Calculated properties

We ran r2SCANh on Ba7Cu16CrO16 [I-42m] and found that its formation energy is -1.43 eV per atom. We ran DFT-r2SCAN on ternary skutterudite Rh2Ge3S3 [R-3] and found that its formation energy is -0.61 eV per atom. We ran DFT-r2SCAN on Na2Cu2ThSe4 [C2/m] and found that its formation energy is -1.22 eV per atom. When Ce5Hf2O12 [C2/m] is calculated with DFT-r2SCAN, the formation energy is -3.75 eV per atom.